DFT results

Hf2TiO5 (space group Cmc21), P = 4 GPa
functional: r2SCAN
maximum distance from Hf to its first-shell neighbors: 2.216 angstrom
change in cell volume: -2.451 %

VPt4Se8Te2 (space group P3m1)
functional: optPBE-vdW
volume per atom: 23.3 Å³ per atom

SnGeO3 (space group Cmcm)
functional: r2SCAN
E_form: -1.49 eV atom⁻¹

In3AsSb2 (space group Cm), +0.8% [010] uniaxial strain
functional: HSE06
calculated band gap: 0.00 eV